Simulation summary

crystal; space group; case; theory; net spin moment [μ_B/atom]
NiCu; C2/m; +3.6% shear, axes [001] and [010]; PW91; 0.10